Compound & Space group & Case & Method & Remark & Result & expt. \\
\hline
rock-salt MgO & - & - & PET-OMat-S (machine-learned potential) & - & B0 153 GPa & bulk modulus = 162.2 GPa (periclase, adiabatic, ultrasonic) \\
YPdAl5 & P4/mmm & +0.5% uniaxial strain parallel to [100] & PBEsol & - & volume 18 Å3/atom & - \\
V2RhAuNi8 & P-4m2 & - & r2SCAN & doubtful: it includes the strain energy of another functional's geometry & heat of formation -0.1 eV atom⁻¹ & - \\
BaHfSb2O8 & C2/m & (001) in-plane biaxial strain of +1.5% & HSE06+BSE & - & binding energy of the lowest Q = 0 exciton 1.317 eV; first bright exciton energy EX 2.986 eV; RI at 589 nm (incl. excitons) 1.918 & - \\
ordered CuGa2S3I0.5Br0.5 & P1 & pressurized to 6 GPa & r2SCAN & doubtful & effective mass of electrons 0.30 m₀ & - \\
ZrPb & Cmcm & - & PET-OMat-S (machine-learned potential) & - & heat of formation -0.1 eV atom⁻¹ & - \\
ScPb2TaO6 & I4/m & pressurized to 6 GPa & PET-OMAD-S (machine-learned potential) & - & enthalpy with the Fm-3m phase taken as zero -20.03 meV atom⁻¹ & - \\
KNa4I5 & Immm & - & LAK & - & calculated minimum direct energy gap 4.358 eV & - \\